[r²SCAN+rVV10] Si(100)-(2×1), with one H on each dimer atom, reaction Si-H* + InCl3 → Si-InCl2* + HCl (ligand exchange on a hydrogen-ended surface), 1.18 nm² cell (remark: not checked against measurements; other bonds change too): reaction energy from separated reactants to separated products = 0.01 eV, reaction energy ΔE from non-interacting reactants to adsorbed products, desorption not included = -0.42 eV, energy cost of releasing the product molecule from the surface into the gas phase = 0.43 eV
[transition-state theory on rev-vdW-DF2//r²SCAN+rVV10] clean Nb(110), reaction N2H4 → NHNH2* + H* (dissociative adsorption), 1.23 nm² surface cell (remark: r2SCAN+rVV10 missed its lab check on barriers): log10 of the rate constant in s⁻¹ from the adsorbed state at 100 °C = 9.2, log10 of the rate constant in s⁻¹ from the adsorbed state at 200 °C = 9.9, log10 of the rate constant in s⁻¹ from the adsorbed state at 300 °C = 10.3, log10 of the rate constant in s⁻¹ from the adsorbed state at 400 °C = 10.7
[PBEsol on r²SCAN+rVV10 geometries] a shorted capacitor of wurtzite Al0.86Sc0.14N (0001) between Ta-ended TaN(111) electrodes, 8 cation planes thick, ordered alloy with zigzag chains of the rarer cation, rock-salt TaN strained to fit the film, abrupt single-domain model (remark: not checked against measurements; an electrode reconstructed): through-thickness electric field in the film (positive along P, negative against it) = 1.0 MV/cm
[r²SCAN on HSE06 geometries] wurtzite AlN (P63mc), Ca on Al's site next to Ca on Al's site, charge +1, spin 3/2, about C1 symmetry, nucleus: Al with 4 N at 1.85 to 1.90 Å, 3.54 Å from the atom with the most spin (remark: the ground state is unsure; the sign means little, as η is near 1): ²⁷Al quadrupolar coupling constant = 5.67 MHz
[hybrid DFT (HSE06)] baddeleyite-type HfO2, carbon–tantalum complex (C_O–Ta_Hf), charge -2, spin 1/2, on the O site with 4 Hf at a mean 2.20 Å, about C1 symmetry, nucleus: C with 1 Ta at 2.03 Å and 3 Hf at 2.14 to 2.19 Å, part of the defect, 2.03 Å from the atom with the most spin: isotropic ¹³C hyperfine coupling constant = -13.5 MHz, ¹³C anisotropic hyperfine parameter b (A∥ = a + 2b) = 2.79 MHz, net unpaired spin inside the atomic Voronoi polyhedron = 0.013 electrons, s-orbital spin population in the atom's PAW sphere = -0.002 electrons, integrated p spin density inside the atomic PAW sphere = -0.009 electrons
[HISS] Ge vacancy near the SiO2/strained Si0.75Ge0.25(110) interface (in-plane lattice parameter of Si), depth 2.8 Å in Si0.75Ge0.25 from interface 1, 4 Si nearest neighbours (remark: one site in one model; shallow levels aren't counted; the defect moves or rebonds away from this site; includes a wider rearrangement of the stack; its rebonding leaves an atom further out short of a bond): thermodynamically stable charge state for EF at the Si0.75Ge0.25 valence band maximum = 0.00 e, stable charge state at the CBM of Si0.75Ge0.25 = -3 e
[LAK on r²SCAN geometries] non-crystalline In–Ga–Zn oxide with [In]:[Ga]:[Zn] = 1:4:1, O atom (bonded to 1 In and 2 Ga; 2.71 Å from the defect) at an O vacancy holding one H (charge +1; as H on metal; the missing O was bonded to 1 In and 2 Ga; nearest metals Ga at 2.1 Å, In at 2.5 Å, Ga at 2.6 Å, Ga at 3.2 Å and Ga at 3.4 Å) (remark: such values missed their lab check; a learned potential made the glass): C_Q(¹⁷O) = -4.35 MHz
[r²SCAN with a full core hole] amorphous InGaO_x (In/Ga = 2/1), O atom (neighbours In at 2.04 Å (which has 6 O), In at 2.09 Å (6 O), In at 2.18 Å (5 O)), defect-free, quenched sample 6, rearranged to a lower-energy structure, broadened by 1 eV, energy axis aligned to the experimental ZnO peak (remark: not checked against measurements; a learned potential made the glass): O K-edge XANES peak height (absolute cross section, peak 1 of 2) = 1.21 Mb, σ_abs at O K-edge peak 2 of 2 = 0.71 Mb
[DD-PBE0 on HSE06 geometries] alpha-Al2O3 (R-3c), calcium–hydrogen complex (Ca_Al–H_i), charge +2, spin 1, about C1 symmetry, nucleus: Al with 6 O at 1.80 to 2.12 Å, 5.85 Å from the atom with the most spin (remark: the isotropic part lacks core polarization): ²⁷Al isotropic hyperfine coupling constant = -13.7 MHz, b(²⁷Al) = (A∥ − A_iso)/2 = 0.34 MHz
[DFT-PBEsol] α-cristobalite SiO2(101) with a single-silanol density of 4.9 nm⁻², band of the Si-O stretch of OH bonded to Si (one mode per cell) at the reacting site after the step O-SiMe3* + MgCp2 → O-Mg(C5H5)* + Si(C5H5)Me3 (earlier: SiMe3(NMe2) binds at O-H and loses NMe2 as HNMe2), cell area 1.6 nm² (remark: such values missed their lab check in r2SCAN+rVV10; the product may have lower forms): harmonic vibrational wavenumber ν̃ = 903 1/cm
[B3LYP-D4/C-PCM] first intermediate in the aqueous cleavage of the Si-Sb bond of SiF3-SbH2 (a cluster model of antimony-doped silicon) by OH⁻, 3 further explicit waters, etchant at 1 mol/L, associative path; at this point: adduct: length of the Si–Sb bond to the leaving group = 2.611 Å, d(Si–O) of the new bond = 1.674 Å, angle subtended at the central atom by the added group and the leaving group = 126 °
[hybrid DFT (HSE06)] sinoite (Si2N2O), boron–boron complex (B_Si–B_Si), charge -1, spin 1/2, about C1 symmetry, nucleus: Si with 1 O at 1.62 Å and 3 N at 1.71 to 1.79 Å, 1.79 Å from the atom with the most spin: net unpaired spin inside the atomic Voronoi polyhedron = 0.005 electrons, s-orbital spin population in the atom's PAW sphere = -0.004 electrons, integrated p spin density inside the atomic PAW sphere = -0.007 electrons, d contribution to the site's PAW-sphere spin magnetisation = 0.006 electrons
[r²SCAN+rVV10] a shorted capacitor of polar (Pca21) Hf0.5Zr0.5O2 (001) between Mo(110) electrodes, 8 cation planes thick, ordered alloy, bcc Mo strained to fit the film, abrupt single-domain model, polarization counted from cubic fluorite, polarized from bottom to top, with one O vacancy between cation planes 7 and 8 from the bottom, on a site that is threefold in the bulk, one per 79 Å², neutral cell (remark: not checked against measurements): post-relaxation distance from the vacant lattice site to the closest Zr = 2.08 Å, post-relaxation distance from the vacant lattice site to the closest O = 2.42 Å, post-relaxation distance from the vacant lattice site to the closest Hf = 2.12 Å
[PW6B95-D3(BJ)//ωB97X-D3(BJ)] the gas-phase protolysis Al(CH3O)(CH3)Cl + CH3OH → Al(CH3O)2Cl + CH4: ΔrH(298 K) = -123.1 kJ mol⁻¹
[DFT (r2SCAN)] O vacancy with added 2 H near the interface of Al-doped HfO2/SiO2 on Si(001), 0.5 Å into the amorphous SiO2 from interface 2, the first interface of SiO2 with HfO2 (remark: one site in one model; not checked against measurements): binding energy (positive if bound) relative to 2 separate atoms of interstitial H 2.4 Å into the amorphous SiO2 (Fermi level at the VBM of Si) = 0.00 eV
[DFT (r2SCAN)] non-crystalline In–Ga–Zn oxide with [In]:[Ga]:[Zn] = 2:1:3, Zn atom (bonded to 3 O; 3.77 Å from the defect) at an O vacancy holding two H (charge +2; as one H on metal and a hydroxyl; the missing O was bonded to 3 In and 1 Zn; nearest metals In at 2.1 Å, In at 2.1 Å, Zn at 2.5 Å, In at 2.6 Å and Zn at 3.2 Å) (remark: not checked against measurements; a learned potential made the glass; without the cell's charged background, about 0.2 eV higher per unit of positive charge; with the core hole its sign may differ): ΔEB(Zn 1s, initial state) with respect to the pristine-film Zn average = 1.09 eV, initial-state zinc 1s core-electron binding energy minus that of the same atom without the defect = 0.10 eV